{"compound": "Ga8P6Se2S", "space_group": "C2221", "method": "DD-RSH-CAM with spin-orbit coupling", "calculated excess of the least direct gap over the band gap by DD-RSH-CAM [eV]": 0.00}
{"compound": "NbO2I", "space_group": "Ama2", "method": "DD-r²SCANH with spin-orbit coupling", "calculated band gap [eV]": 1.88}
{"compound": "La5ThAl2", "space_group": "Amm2", "method": "DFT (r2SCAN)", "calculated band gap [eV]": 0.00}
{"compound": "trigonal Li1 S2 Y1", "space_group": "P3̄m1, no. 164", "method": "DFT (r2SCAN)", "hole mass in the heaviest direction [mₑ]": 5.54, "holes' distance to the next band at their edge [eV]": 0.00, "least vertical distance from the electrons' band to the next, near its edge [eV]": 3.04, "holes' least distance to the next band, among the states near their edge [eV]": 0.00, "distance from the electrons' edge to the other spin's [eV]": 0.00, "distance from the holes' edge to the other spin's [eV]": 0.00}
{"compound": "tetragonal Ag1 Ga1 La1", "space_group": "I4₁md, no. 109", "method": "DFT (r2SCAN)", "formation energy [eV/atom]": -0.48}
{"compound": "monoclinic H4 Pd5 Sc1", "space_group": "C2, no. 5", "method": "DFT (PBEsol)", "resistivity at 300 K of a square wire 8 nm wide [μΩ cm]": 30.5}
{"compound": "MnCd2P2", "space_group": "C2/m", "method": "hybrid DFT (HSE06)", "calculated band gap [eV]": 0.44}
{"compound": "hexagonal Ba2 Cd1 Cl6", "space_group": "P6̄2m, no. 189", "method": "DFT (r2SCAN)", "electronic permittivity": 3.53}